Computed values

We ran harmonic transition-state theory on RPBE//rev-vdW-DF2 on the reaction AlH3(N(CH3)3)* → AlH3* + N(CH3)3* on Al-terminated RuAl(100) precovered with 3.1 (Cp) per nm² (1.61 nm² of surface per periodic cell) (remark: no saddle, and the path may rise further; may be too fast, as any rise to the separated fragments isn't counted; the reactant is unbound in this method, so this means little) and found that its log10(kf/s⁻¹) at 200 °C is 12.1, its log10(kf/s⁻¹) at 300 °C is 12.5 and its log10(kf/s⁻¹) at 400 °C is 12.8.